Computed values

We ran ωB97X-D3(BJ) on Sb(N(CH3)2)3 + HI → Sb(N(CH3)2)2I + HN(CH3)2 (gas phase) and found that its length of the newly formed Sb–I bond in the first product is 2.73 Å, its MBO(Sb–I) for the new bond in the first product is 0.97, its Sb Hirshfeld charge (first product) is 0.42 e, its newly formed H–N bond distance in product 2 is 1.01 Å and its MBO(H–N) for the new bond in the second product is 0.98.